{"formula": "Al3NiCa", "sg": "#62", "xc": "r²SCAN", "colour CIELAB (L*)": 77, "colour CIELAB (a*)": 2, "colour CIELAB (b*)": -2, "colour CIELAB (C*)": 3}
{"formula": "Au2Y2Si3", "sg": "#63", "xc": "r²SCAN", "colour CIELAB (L*)": 78, "colour CIELAB (a*)": 0.00, "colour CIELAB (b*)": 4, "colour CIELAB (C*)": 4}
{"formula": "InY5", "sg": "#123", "xc": "r²SCAN", "colour CIELAB (L*)": 74, "colour CIELAB (a*)": 4, "colour CIELAB (b*)": -3, "colour CIELAB (C*)": 5}
{"formula": "Zn6NbZr2", "sg": "#191", "xc": "r²SCAN", "colour CIELAB (L*)": 77, "colour CIELAB (a*)": 0.00, "colour CIELAB (b*)": 6, "colour CIELAB (C*)": 6}
{"formula": "InPd12Y3", "sg": "#123", "xc": "r²SCAN", "colour CIELAB (L*)": 77, "colour CIELAB (a*)": -1, "colour CIELAB (b*)": -4, "colour CIELAB (C*)": 4}
{"formula": "PdIr2Rh4", "sg": "#166", "xc": "r²SCAN", "colour CIELAB (L*)": 92, "colour CIELAB (a*)": -1, "colour CIELAB (b*)": 3, "colour CIELAB (C*)": 3}
{"formula": "GaZn5Ni6", "sg": "#10", "xc": "r²SCAN", "colour CIELAB (L*)": 80, "colour CIELAB (a*)": 1, "colour CIELAB (b*)": 15, "colour CIELAB (C*)": 15}
{"formula": "Al8Mg3Ba3", "sg": "#71", "xc": "r²SCAN", "colour CIELAB (L*)": 82, "colour CIELAB (a*)": 1, "colour CIELAB (b*)": -3, "colour CIELAB (C*)": 3}
{"formula": "Fe4CrTa5", "sg": "#123", "xc": "r²SCAN", "colour CIELAB (L*)": 80, "colour CIELAB (a*)": 0.00, "colour CIELAB (b*)": 0.00, "colour CIELAB (C*)": 0.00}
{"formula": "NbIrAuZn", "sg": "P4mm", "xc": "r²SCAN", "colour CIELAB (L*)": 80, "colour CIELAB (a*)": -3, "colour CIELAB (b*)": 3, "colour CIELAB (C*)": 4}
{"formula": "Ga2InAu4Ca", "sg": "#166", "xc": "r²SCAN", "colour CIELAB (L*)": 89, "colour CIELAB (a*)": 1, "colour CIELAB (b*)": 1, "colour CIELAB (C*)": 1}
{"formula": "Y5MgRu4", "sg": "P4/mmm", "xc": "r²SCAN", "colour CIELAB (L*)": 74, "colour CIELAB (a*)": 4, "colour CIELAB (b*)": 6, "colour CIELAB (C*)": 7}
{"formula": "AlNb5P2", "sg": "#140", "xc": "r²SCAN", "colour CIELAB (L*)": 79, "colour CIELAB (a*)": 0.00, "colour CIELAB (b*)": 5, "colour CIELAB (C*)": 5}
{"formula": "AgLa4", "sg": "#139", "xc": "r²SCAN", "colour CIELAB (L*)": 82, "colour CIELAB (a*)": 1, "colour CIELAB (b*)": -3, "colour CIELAB (C*)": 3}
{"formula": "IrLa4Te2Se", "sg": "#10", "xc": "r2SCAN+rVV10", "colour CIELAB (L*)": 61, "colour CIELAB (a*)": -3, "colour CIELAB (b*)": -9, "colour CIELAB (C*)": 10}
{"formula": "Ga3IrRh2Ti3", "sg": "#189", "xc": "r²SCAN", "colour CIELAB (L*)": 77, "colour CIELAB (a*)": -1, "colour CIELAB (b*)": 4, "colour CIELAB (C*)": 4}